DFT results

PBE+D3(BJ) predicts that BiSbTe2 (P3m1) (+2.4% uniaxial strain along [1-100]) has an avg. transverse strain εT of -0.757 %.
GGA-PBEsol predicts that ordered Hf₀.₇₅Zr₀.₂₅O₂ (P4̄2m) (under uniaxial strain of +2% in the [001] direction) has an avg. transverse strain εT of -0.209 %.
r²SCAN gives ordered Si₀.₅Ge₀.₃Sn₀.₂ (R3m) (under uniaxial strain of +1.2% in the [0001] direction) an avg. transverse strain εT of -0.201 %.
GGA-PBE predicts that InGaSb2 (P3m1) (+3% uniaxial strain along [1-100]) has an avg. transverse strain εT of -0.736 %.